Simulation summary

Task: estimate the r2SCAN on HSE06 geometries result for N on O's site next to a vacancy of Ga in β-Ga2O3 [C2/m] (charge +3, spin 1/2, on the Ga site with 4 O at a mean 1.84 Å and the O site with 3 Ga at a mean 1.91 Å, about Cs symmetry, nucleus: Ga with 5 O at 1.89 to 2.03 Å, 3.27 Å from the atom with the most spin, mean of 2 alike).
Answer: quadrupole coupling eQVzz/h of ⁶⁹Ga 18.4 MHz and net spin on the atom (in its Voronoi cell) 0.003 electrons

Q: What does PBE0-D3(BJ) give for gaseous GaH2Cl?
A: The dipole moment is 2.05 D, the HOMO energy is -8.45 eV, the computed HOMO-LUMO gap is 6.61 eV, the zero-point energy is 38.0 kJ/mol, the standard entropy at 298 K is 264 J/(mol K) and the harmonic wavenumber of the strongest infrared band is 2045 cm-1.

Q: What does ωB97M-V/SMD//B3LYP-D4 give for HF attack on the germanium model cluster GeH(OH)2-GeH3 with Ge–Ge bond rupture in aqueous solution (1 M etchant, 3 more waters treated explicitly, associative channel) (remark: this method missed its lab check; ωB97M-V's barriers for Ge and SiGe are far above those from measured etch rates)?
A: The gas-phase electronic part of the Gibbs energy barrier at 25 °C is 79.3 kJ/mol, the continuum solvation part of the Gibbs energy barrier at 25 °C is 3.6 kJ/mol, the zero-point part of the Gibbs energy barrier at 25 °C is 5.9 kJ/mol, the thermal enthalpy part of the Gibbs energy barrier at 25 °C is -2.2 kJ/mol and the entropic (-TΔS) part of the Gibbs energy barrier at 25 °C is 54.9 kJ/mol.

Task: estimate the transition-state theory on ωB97M-V//PBE0-D3(BJ) result for the gas-phase reaction TaEt5 + H2O → TaEt4(OH) + C2H6 (remark: not checked against measurements; the barrier from the reactants' complex may be much higher).
Answer: log10 of the rate per molecule in s⁻¹ under 100 Pa of the co-reactant (200 °C) 0.3, log10 of the rate per molecule in s⁻¹ under 100 Pa of the co-reactant (300 °C) 0.6 and log10 of the rate per molecule in s⁻¹ under 100 Pa of the co-reactant (400 °C) 0.9

Task: estimate the PBEsol on r2SCAN+rVV10 geometries result for a free-standing (111) film of 2 cation layers cut from monoclinic (P21/c) HfO2 (with 4 × (O replaced by 2 F) on each face per 49 Å² cell) (remark: not checked against measurements; it may have no barrier to the lower form; only metastable).
Answer: surface energy (mean of both faces, relative to the crystal and free HF and H2O at 0 K) -0.61 J/m2, energy relative to the bulk monoclinic (P21/c) phase and free HF and H2O at 0 K -463.7 meV per cation, energy change from the bare film (per O replaced by 2 F, taking up HF and giving off H2O, negative if favorable) -1.503 eV and magnitude of the difference between its faces' vacuum levels 0.00 eV

Task: estimate the r2SCAN + T-matrix and Boltzmann transport result for In-site Ti (Ti_In) in c-In2O3 (In site with C2 symmetry, charge state +1, free-carrier scattering neglected, defect concentration 1 × 10²⁰ cm⁻³) (remark: this method missed its lab check on dopants that give free carriers).
Answer: mean phonon-defect scattering rate from the mass change alone (0.5 THz) 0.0052 ns⁻¹, mean phonon-defect scattering rate from the mass change alone (1 THz) 0.080 ns⁻¹, mean phonon-defect scattering rate from the mass change alone (1.5 THz) 0.39 ns⁻¹, mean phonon-defect scattering rate from the mass change alone (2 THz) 1.2 ns⁻¹, mean phonon-defect scattering rate from the mass change alone (3 THz) 6.4 ns⁻¹ and mean phonon-defect scattering rate from the mass change alone (4 THz) 25 ns⁻¹

Task: estimate the hybrid DFT (HSE06) result for F on O's site in a stack of amorphous HfO2 between W(110) electrodes (site coordinated to 1 Hf and 3 W, 2.1 Å from the electrode's surface plane at interface 1, 8.8×10¹³ cm⁻²) (remark: one site in one model; the defect moves or rebonds away from this site; not checked against measurements).
Answer: formation energy at the electrode's Fermi level (against F2 molecules and O2 molecules) 0.17 eV

Q: What does rev-vdW-DF2 give for an ordered monolayer of the thiol C12H23F3S (R-SH → RS* + ½ H2, R = 12,12,12-trifluorododecyl) on bare Cu(111) surface (4.55 molecules/nm², 1 per cell) (remark: without the metal adatoms that real thiolates bind)?
A: The number of gauche bonds in the tails is 0 per cell, the mean number of bonds to the surface is 3 per molecule and the mean bond length from the molecule's S to the surface's Cu is 2.41 Å.